wurtzite AlN [P63mc], Sc on Al's site next to interstitial H, charge +1 by r2SCAN meta-GGA -> net Bader charge of one nitrogen atom located 0.5 Å from the centre of the defect -2.06 e, average Bader charge of 3 Al atoms 2.1 Å from the defect center 2.39 e, net Bader charge of one nitrogen atom located 2.9 Å from the centre of the defect -2.40 e, average Bader charge of 3 N atoms 3.0 Å from the defect center -2.24 e, average Bader charge of 2 N atoms 3.1 Å from the defect center -2.40 e, average Bader charge of 2 N atoms 3.2 Å from the defect center -2.39 e
hexagonal V2AlC [P6_3/mmc], interstitial N atom, most stable site, N next to 3 Al and 2 V by r2SCAN meta-GGA -> QTAIM atomic charge q(N) -2.29 e, QTAIM atomic basin volume of N 13.1 Å³
bare (0001) β-Si3N4, surface N atom (bonded to 2 Si, and to Al of the adsorbate; 0.4 Å below the adsorbate-free surface's top heavy atom; one of 3 alike) beside reacted AlMe2(OiPr) (split into Al (on N), 2 × CH3 (on Si) and C3H7O (on Si)), coverage 0.67 per nm² by r2SCAN on r2SCAN+rVV10 geometries (remark: the surface is metastable, as it has a lower form; other products may be lower) -> ground-state QTAIM charge of N -2.29 e, Bader charge of N with the core hole (hole charge included) -1.71 e, spread of the N 1s initial-state shifts across like atoms (highest minus lowest) 0.19 eV
wurtzite GaN [P63mc], Sc on Ga's site next to a vacancy of N, charge +1, atom: N with 3 Ga at 1.95 Å and 1 Sc at 2.06 Å, 2.1 Å from the defect by r2SCAN meta-GGA (remark: the vacancy's electrons may be shared out unevenly) -> N Bader charge q (ground state) -1.66 e, N Bader charge variation ΔQ with respect to the perfect lattice -0.05 e
dehydrated amorphous SiO2 surface exposing strained silicon atoms and bearing 1.4 free OH groups per square nanometer, N atom (bonded to 2 C and Si) of intact adsorbed SiH2(NEt2)2, coverage 0.69 per nm² by r2SCAN on r2SCAN+rVV10 geometries (remark: one small patch, and a learned potential made the glass; the surface is metastable, as it has a lower form; at best metastable, as a reacted form is lower) -> ground-state QTAIM charge of N -1.56 e, Bader charge of N with the core hole (hole charge included) -1.35 e, increase in the adsorbate's Bader electron population with the core hole (an overestimate of the charge transfer) 0.08
amorphous Si2N2O with 1.7 NH2, 3.4 OH and 3.4 NH per nm², surface N atom (bonded to 2 H, and to O of the adsorbate; donating an H bond to O; 0.7 Å above the adsorbate-free surface's top heavy atom) beside reacted O3 (split into O2 (on Si) and H2NO (with NH2 from the slab, with no bond to the surface)), coverage 0.85 per nm² by r2SCAN on r2SCAN+rVV10 geometries (remark: one small patch, and a learned potential made the glass; the surface is metastable, as it has a lower form; other products may be lower) -> ground-state QTAIM charge of N -0.33 e
pristine rhodium (111) substrate, N atom (bonded to H and 2 C, and to Rh of the surface) of intact adsorbed HNEt2, coverage 1.01 per nm² by r2SCAN on r2SCAN+rVV10 geometries -> ground-state QTAIM charge of N -1.09 e, Bader charge of N with the core hole (hole charge included) -1.18 e, increase in the adsorbate's Bader electron population with the core hole (an overestimate of the charge transfer) 0.48
bare hexagonal La2O3(0001), N atom (bonded to 2 C and Hf, and to La of the surface; one of 3 alike) of intact adsorbed HfCp(NMe2)3, coverage 0.83 per nm² by r2SCAN on r2SCAN+rVV10 geometries -> ground-state QTAIM charge of N -1.27 e
a-InGaZnO4 with OH coverage of 6.9 nm⁻², N atom (in C6H16HfN2; bonded to 2 C and Hf, and to Ga of the surface) of the adsorbed product of the step O-H* + O-Hf(NEtMe)3* → (O)2Hf(NEtMe)2* + HNEtMe (earlier: Hf(NEtMe)4 binds at O-H and loses NEtMe as HNEtMe), coverage 0.86 per nm² by r2SCAN on r2SCAN+rVV10 geometries (remark: one small patch, and a learned potential made the glass; the surface is metastable, as it has a lower form; the product may have lower forms) -> ground-state QTAIM charge of N -1.28 e, Bader charge of N with the core hole (hole charge included) -1.19 e, increase in the adsorbate's Bader electron population with the core hole (an overestimate of the charge transfer) 0.32
hydroxylated monoclinic HfO2(001) surface (7.6 bridging OH/nm²), N atom (in C11H24HfN3; bonded to 2 C and Hf; accepting an H bond from O) of reacted HfCp(NMe2)3 (turned into C11H24HfN3 (with H from the slab, on Hf and O)), coverage 0.95 per nm² by r2SCAN on r2SCAN+rVV10 geometries (remark: other products may be lower) -> ground-state QTAIM charge of N -1.28 e, Bader charge of N with the core hole (hole charge included) -1.20 e, increase in the adsorbate's Bader electron population with the core hole (an overestimate of the charge transfer) 0.18
pristine aluminum (111) substrate, N atom (bonded to 2 C and Ti; one of 2 alike) of intact adsorbed Ti(NMe2)4, coverage 0.91 per nm² by r2SCAN on r2SCAN+rVV10 geometries (remark: partly dissociated, with a bond stretched by over 18%) -> ground-state QTAIM charge of N -1.22 e
pristine TiN(100), N atom (in C9H24N3Zr; bonded to 2 C and Zr) of the adsorbed product of the step Zr(NEtMe)4 → Zr(NEtMe)3* + NEtMe*, coverage 0.86 per nm² by r2SCAN on r2SCAN+rVV10 geometries (remark: the product may have lower forms) -> ground-state QTAIM charge of N -1.30 e